DFT-r2SCAN gives a (11-20) slab of sodium bisulfide (R3m, No. 160) (15.5 Å film) an ionization potential of 5.7 eV.
DFT-r2SCAN predicts that the (11-20) surface of Mg2Zn3S4Te (R3m) (7.9 Å film) has an ionization potential of 5.9 eV.
r2SCAN+D3(BJ) gives the (100) surface of Mg2C3 (C2/m) (18.6 Å film) an ionization potential of 4.1 eV.
DFT-HSE06 predicts that the (010) surface of Ba2ThCu2Se5 (C2/m) (4.2 Å film) has an ionization potential of 5.1 eV.